compound; space group; theory; bulk modulus [GPa]
Sc3Se2S2; Cmmm, orthorhombic; DFT (r2SCAN); 74